crystal; space group; case; functional; remark; result
Pt3CoGeSi3; #6; -; r2SCAN+rVV10; -; mean density of states in a window of roughly ±0.2 eV centred on E_F 0.271 states/eV per atom
HfTaReZn; F-43m; -; MACE-MPA-0 (machine-learned potential); without LO-TO splitting; highest Γ-point phonon frequency 157 cm-1
YSc2AlN4; #8; +2% biaxial strain in the (001) plane; rev-vdW-DF2; -; computed E_g 0.25 eV
Hf2WTiO8; #35; -1.2% uniaxial strain along [001]; GGA-PBEsol; -; volume per atom 11.6 Å³ per atom